Crystal & System & Method & Remark & Result \\
\hline
low-density amorphous InGaZnO4 (4.75 g/cm³) & O atom (neighbours Ga at 1.77 Å (which has 4 O), Ga at 1.79 Å (4 O); 2.46 Å from the defect) at an O vacancy (charge 0; the missing O was bonded to 1 In, 2 Ga and 1 Zn; nearest metals Ga at 1.6 Å, In at 2.1 Å, Ga at 2.2 Å, Zn at 2.5 Å and Ga at 2.9 Å) & r²SCAN & not checked against measurements; a learned potential made the glass; with the core hole its sign may differ & initial-state contribution to the O 1s binding energy shift from the average over O atoms in the defect-free film -1.08 eV; ΔEB(O 1s, initial state) with respect to the same site in the defect-free cell -0.41 eV \\
amorphous phase of In-Ga-Zn-O with 1:4:1 cation stoichiometry & O atom (of a hydroxyl; neighbours Ga at 1.86 Å (which has 4 O), Zn at 2.02 Å (5 O); H at 0.969 Å; 0.97 Å from the defect) at interstitial H (charge +1; as a hydroxyl; nearest metals Ga at 2.3 Å, Zn at 2.5 Å, Ga at 2.5 Å, Ga at 2.5 Å and Zn at 2.8 Å) & r²SCAN & not checked against measurements; a learned potential made the glass; without the cell's charged background, about 0.2 eV higher per unit of positive charge; with the core hole its sign may differ & initial-state contribution to the O 1s binding energy shift from the average over O atoms in the defect-free film 0.71 eV; ΔEB(O 1s, initial state) with respect to the same site in the defect-free cell 1.34 eV \\
In2O3 in the amorphous phase & O atom (neighbours In at 2.09 Å (which has 5 O), In at 2.13 Å (6 O), In at 2.13 Å (5 O), In at 2.58 Å (6 O); 2.78 Å from the defect) at an O vacancy holding two H (charge 0; as two H on metals; the missing O was bonded to 4 In; nearest metals In at 2.0 Å, In at 2.2 Å, In at 2.3 Å, In at 2.6 Å and In at 3.7 Å) & r²SCAN & not checked against measurements; a learned potential made the glass; with the core hole its sign may differ & initial-state contribution to the O 1s binding energy shift from the average over O atoms in the defect-free film 0.04 eV; ΔEB(O 1s, initial state) with respect to the same site in the defect-free cell 0.26 eV \\
amorphous In-Ga-Zn oxide (In:Ga:Zn = 1:3:2) & O atom (bonded to 1 In and 2 Ga; 3.63 Å from the defect) at an O vacancy (charge +2; the missing O was bonded to 3 Ga; nearest metals Ga at 1.9 Å, Ga at 1.9 Å, Ga at 2.4 Å, Zn at 2.7 Å and Zn at 3.1 Å) & r²SCAN & not checked against measurements; a learned potential made the glass; without the cell's charged background, about 0.2 eV higher per unit of positive charge; with the core hole its sign may differ & initial-state contribution to the O 1s binding energy shift from the average over O atoms in the defect-free film 0.06 eV; ΔEB(O 1s, initial state) with respect to the same site in the defect-free cell 0.14 eV \\
amorphous phase of In-Ga-Zn-O with 2:2:1 cation stoichiometry & O atom (bonded to 1 In, 1 Ga and 1 Zn; 1.67 Å from the defect) at interstitial H (charge +1; as a hydroxyl; nearest metals Ga at 2.3 Å, Ga at 2.4 Å, Ga at 2.6 Å, Zn at 2.7 Å and In at 2.7 Å) & r²SCAN & not checked against measurements; a learned potential made the glass; without the cell's charged background, about 0.2 eV higher per unit of positive charge; with the core hole its sign may differ & initial-state contribution to the O 1s binding energy shift from the average over O atoms in the defect-free film 0.40 eV; ΔEB(O 1s, initial state) with respect to the same site in the defect-free cell 0.46 eV \\
amorphous In-Ga-Zn oxide (In:Ga:Zn = 1:1:2) & O atom (bonded to 1 Ga and 3 Zn; 2.56 Å from the defect) at interstitial H (charge -1; as a hydroxyl; nearest metals Ga at 2.3 Å, Zn at 2.4 Å, Zn at 2.5 Å, Zn at 2.5 Å and In at 3.1 Å) & r²SCAN & not checked against measurements; a learned potential made the glass; it may ionize in a larger cell; metals trap two of the electrons, and in HSE06 such forms are almost never as stable as charge +1; without the cell's charged background, about 0.2 eV higher per unit of positive charge; with the core hole its sign may differ & initial-state contribution to the O 1s binding energy shift from the average over O atoms in the defect-free film 0.20 eV; ΔEB(O 1s, initial state) with respect to the same site in the defect-free cell 0.28 eV \\
amorphous In-Ga-Zn oxide (In:Ga:Zn = 5:1:6) & O atom (neighbours Zn at 1.92 Å (which has 4 O), Zn at 1.99 Å (4 O), Zn at 2.13 Å (5 O), In at 2.18 Å (6 O)), defect-free, quenched sample 2 & r²SCAN & not checked against measurements; a learned potential made the glass & initial-state contribution to the O 1s binding energy shift from the average over O atoms in the defect-free film 0.11 eV \\
a-InGaO (In:Ga = 1:2) & O atom (bonded to 2 In and 2 Ga; 3.72 Å from the defect) at interstitial H (charge -1; as H on metal; nearest metals In at 1.9 Å, In at 1.9 Å, Ga at 2.7 Å, Ga at 2.8 Å and Ga at 3.3 Å) & r²SCAN & not checked against measurements; a learned potential made the glass; usually not the lowest form at this charge; without the cell's charged background, about 0.2 eV higher per unit of positive charge; with the core hole its sign may differ & initial-state contribution to the O 1s binding energy shift from the average over O atoms in the defect-free film -0.07 eV; ΔEB(O 1s, initial state) with respect to the same site in the defect-free cell -0.23 eV \\
amorphous phase of In-Ga-Zn-O with 3:1:2 cation stoichiometry & O atom (bonded to 2 In, 1 Ga and 1 Zn; 3.04 Å from the defect) at an O vacancy holding two H (charge +2; as one H on metal and a hydroxyl; the missing O was bonded to 2 In and 1 Ga; nearest metals In at 2.1 Å, In at 2.4 Å, Ga at 2.4 Å, Ga at 3.2 Å and Zn at 3.5 Å) & r²SCAN & not checked against measurements; a learned potential made the glass; without the cell's charged background, about 0.2 eV higher per unit of positive charge; with the core hole its sign may differ & initial-state contribution to the O 1s binding energy shift from the average over O atoms in the defect-free film 0.61 eV; ΔEB(O 1s, initial state) with respect to the same site in the defect-free cell 0.11 eV \\
a-GaZnO (Ga:Zn = 1:1) & O atom (bonded to 1 Ga and 3 Zn; 3.30 Å from the defect) at interstitial H (charge -1; as a hydroxyl; nearest metals Zn at 2.5 Å, Ga at 2.6 Å, Zn at 2.6 Å, Zn at 2.6 Å and Zn at 2.6 Å) & r²SCAN & not checked against measurements; a learned potential made the glass; it may ionize in a larger cell; metals trap two of the electrons, and in HSE06 such forms are almost never as stable as charge +1; includes a lasting rearrangement of the glass; without the cell's charged background, about 0.2 eV higher per unit of positive charge; with the core hole its sign may differ & initial-state contribution to the O 1s binding energy shift from the average over O atoms in the defect-free film -0.03 eV; ΔEB(O 1s, initial state) with respect to the same site in the defect-free cell -0.09 eV \\
amorphous Ga-Zn oxide (Ga:Zn = 2:1) & interstitial H (charge -1) & r²SCAN & not checked against measurements; a learned potential made the glass; without the cell's charged background, about 0.2 eV higher per unit of positive charge; with the core hole its sign may differ; most sites include a lasting rearrangement of the glass; most sites probably have a lower form & mean of 6 per-site averages of the initial-state O 1s XPS binding energy shift for oxygen within 4 Å of the defect, with respect to the same atoms in its absence -0.04 eV; lowest of 6 per-site averages of the initial-state O 1s XPS binding energy shift for oxygen within 4 Å of the defect, with respect to the same atoms in its absence -0.20 eV; initial-state O 1s binding energy shift (averaged over O atoms within 4 Å of the defect, relative to the same atoms in the defect-free structure, maximum of 6 sites) 0.15 eV \\
amorphous phase of In-Ga-Zn-O with 2:1:1 cation stoichiometry & O atom (bonded to 2 In and 1 Ga; 3.07 Å from the defect) at interstitial H (charge +1; as a hydroxyl; nearest metals Zn at 2.3 Å, Ga at 2.4 Å, Zn at 2.9 Å, Zn at 3.0 Å and In at 3.0 Å) & r²SCAN & not checked against measurements; a learned potential made the glass; the structure isn't a minimum in HSE06; without the cell's charged background, about 0.2 eV higher per unit of positive charge; with the core hole its sign may differ & initial-state contribution to the O 1s binding energy shift from the average over O atoms in the defect-free film 0.14 eV; ΔEB(O 1s, initial state) with respect to the same site in the defect-free cell -0.01 eV \\
amorphous In-Ga-Zn oxide (In:Ga:Zn = 5:1:3) & O atom (of a hydroxyl; neighbours In at 2.24 Å (which has 6 O), In at 2.31 Å (5 O), In at 2.33 Å (6 O); H at 0.982 Å; 0.98 Å from the defect) at interstitial H (charge -1; as a hydroxyl; nearest metals In at 2.4 Å, In at 2.6 Å, In at 2.6 Å, Ga at 2.7 Å and In at 3.0 Å) & r²SCAN & not checked against measurements; a learned potential made the glass; the structure isn't a minimum in HSE06; it may ionize in a larger cell; metals trap two of the electrons, and in HSE06 such forms are almost never as stable as charge +1; without the cell's charged background, about 0.2 eV higher per unit of positive charge; with the core hole its sign may differ & initial-state contribution to the O 1s binding energy shift from the average over O atoms in the defect-free film 0.65 eV; ΔEB(O 1s, initial state) with respect to the same site in the defect-free cell 0.69 eV \\
Ga2O3 in the amorphous phase & O atom (bonded to 3 Ga; 2.59 Å from the defect) at an O vacancy (charge 0; the missing O was bonded to 2 Ga; nearest metals Ga at 1.3 Å, Ga at 1.6 Å, Ga at 3.0 Å, Ga at 3.5 Å and Ga at 3.7 Å) & r²SCAN & not checked against measurements; a learned potential made the glass; includes a lasting rearrangement of the glass; with the core hole its sign may differ & initial-state contribution to the O 1s binding energy shift from the average over O atoms in the defect-free film -0.04 eV; ΔEB(O 1s, initial state) with respect to the same site in the defect-free cell -0.07 eV \\
amorphous phase of In-Ga-Zn-O with 4:1:1 cation stoichiometry & O atom (of a hydroxyl; neighbours Ga at 1.99 Å (which has 5 O), In at 2.23 Å (6 O); H at 0.992 Å; 0.99 Å from the defect) at interstitial H (charge -1; as a hydroxyl; nearest metals Ga at 2.5 Å, In at 2.6 Å, In at 2.7 Å, Ga at 2.8 Å and In at 3.1 Å) & r²SCAN & not checked against measurements; a learned potential made the glass; metals trap two of the electrons, and in HSE06 such forms are almost never as stable as charge +1; includes a lasting rearrangement of the glass; without the cell's charged background, about 0.2 eV higher per unit of positive charge; with the core hole its sign may differ & initial-state contribution to the O 1s binding energy shift from the average over O atoms in the defect-free film 0.04 eV; ΔEB(O 1s, initial state) with respect to the same site in the defect-free cell 0.49 eV \\
amorphous Ga-Zn oxide (Ga:Zn = 1:2) & O atom (bonded to 3 Ga; 2.31 Å from the defect) at interstitial H (charge -1; as a hydroxyl; nearest metals Ga at 2.3 Å, Zn at 2.4 Å, Ga at 2.7 Å, Ga at 2.8 Å and Zn at 2.9 Å) & r²SCAN & not checked against measurements; a learned potential made the glass; metals trap two of the electrons, and in HSE06 such forms are almost never as stable as charge +1; without the cell's charged background, about 0.2 eV higher per unit of positive charge; with the core hole its sign may differ & initial-state contribution to the O 1s binding energy shift from the average over O atoms in the defect-free film -0.13 eV; ΔEB(O 1s, initial state) with respect to the same site in the defect-free cell -0.22 eV \\
a-InGaO (In:Ga = 1:5) & O atom (bonded to 3 Ga; 2.65 Å from the defect) at interstitial H (charge -1; as H on metal; nearest metals Ga at 1.5 Å, Ga at 2.8 Å, Ga at 3.1 Å, Ga at 3.3 Å and In at 3.4 Å) & r²SCAN & not checked against measurements; a learned potential made the glass; usually not the lowest form at this charge; without the cell's charged background, about 0.2 eV higher per unit of positive charge; with the core hole its sign may differ & initial-state contribution to the O 1s binding energy shift from the average over O atoms in the defect-free film 0.02 eV; ΔEB(O 1s, initial state) with respect to the same site in the defect-free cell -0.17 eV \\
amorphous In-Zn oxide (In:Zn = 1:3) & O atom (bonded to 2 In and 2 Zn; 3.39 Å from the defect) at an O vacancy (charge +2; the missing O was bonded to 4 Zn; nearest metals Zn at 2.4 Å, Zn at 2.5 Å, Zn at 2.6 Å, Zn at 2.6 Å and Zn at 3.3 Å) & r²SCAN & not checked against measurements; a learned potential made the glass; includes a lasting rearrangement of the glass; without the cell's charged background, about 0.2 eV higher per unit of positive charge; with the core hole its sign may differ & initial-state contribution to the O 1s binding energy shift from the average over O atoms in the defect-free film 0.20 eV; ΔEB(O 1s, initial state) with respect to the same site in the defect-free cell 0.21 eV \\
a-InGaO (In:Ga = 1:1) & O atom (bonded to 2 In and 1 Ga; 3.30 Å from the defect) at an O vacancy (charge 0; the missing O was bonded to 1 In and 2 Ga; nearest metals Ga at 1.6 Å, In at 2.2 Å, Ga at 3.1 Å, Ga at 3.7 Å and In at 3.8 Å) & r²SCAN & not checked against measurements; a learned potential made the glass; with the core hole its sign may differ & initial-state contribution to the O 1s binding energy shift from the average over O atoms in the defect-free film -0.46 eV; ΔEB(O 1s, initial state) with respect to the same site in the defect-free cell -0.26 eV \\
amorphous In-Ga oxide (In:Ga = 3:1) & O atom (bonded to 4 In; 3.18 Å from the defect) at an O vacancy (charge +2; the missing O was bonded to 4 In; nearest metals In at 2.3 Å, In at 2.3 Å, In at 2.5 Å, In at 3.0 Å and In at 3.2 Å) & r²SCAN & not checked against measurements; a learned potential made the glass; includes a lasting rearrangement of the glass; without the cell's charged background, about 0.2 eV higher per unit of positive charge; with the core hole its sign may differ & initial-state contribution to the O 1s binding energy shift from the average over O atoms in the defect-free film 0.24 eV; ΔEB(O 1s, initial state) with respect to the same site in the defect-free cell 0.20 eV \\
amorphous phase of In-Ga-Zn-O with 10:1:1 cation stoichiometry & O atom (bonded to 4 In; 3.00 Å from the defect) at an O vacancy (charge 0; the missing O was bonded to 3 In; nearest metals In at 1.4 Å, In at 2.1 Å, In at 2.2 Å, In at 3.2 Å and In at 3.6 Å) & r²SCAN & not checked against measurements; a learned potential made the glass; with the core hole its sign may differ & initial-state contribution to the O 1s binding energy shift from the average over O atoms in the defect-free film 0.09 eV; ΔEB(O 1s, initial state) with respect to the same site in the defect-free cell 0.04 eV \\
amorphous phase of In-Ga-Zn-O with 4:2:3 cation stoichiometry & O atom (bonded to 3 In; 3.18 Å from the defect) at an O vacancy (charge 0; the missing O was bonded to 3 In and 1 Zn; nearest metals Zn at 1.8 Å, In at 2.1 Å, In at 2.6 Å, In at 2.7 Å and Ga at 3.1 Å) & r²SCAN & not checked against measurements; a learned potential made the glass; with the core hole its sign may differ & initial-state contribution to the O 1s binding energy shift from the average over O atoms in the defect-free film -0.08 eV; ΔEB(O 1s, initial state) with respect to the same site in the defect-free cell 0.18 eV \\
amorphous In-Ga-Zn oxide (In:Ga:Zn = 2:1:2) & O atom (bonded to 1 In, 1 Ga and 2 Zn; 2.85 Å from the defect) at interstitial H (charge +1; as a hydroxyl; nearest metals Zn at 2.4 Å, In at 2.5 Å, Ga at 2.5 Å, Ga at 2.5 Å and Zn at 2.6 Å) & r²SCAN & not checked against measurements; a learned potential made the glass; without the cell's charged background, about 0.2 eV higher per unit of positive charge; with the core hole its sign may differ & initial-state contribution to the O 1s binding energy shift from the average over O atoms in the defect-free film 0.26 eV; ΔEB(O 1s, initial state) with respect to the same site in the defect-free cell 0.02 eV \\
amorphous phase of In-Ga-Zn-O with 2:1:3 cation stoichiometry & O atom (bonded to 1 In and 3 Zn; 3.05 Å from the defect) at an O vacancy holding two H (charge 0; as two H on metals; the missing O was bonded to 1 In and 2 Zn; nearest metals Zn at 2.2 Å, In at 2.2 Å, Zn at 2.4 Å, In at 2.9 Å and Zn at 3.2 Å) & r²SCAN & not checked against measurements; a learned potential made the glass; with the core hole its sign may differ & initial-state contribution to the O 1s binding energy shift from the average over O atoms in the defect-free film -0.12 eV; ΔEB(O 1s, initial state) with respect to the same site in the defect-free cell -0.04 eV \\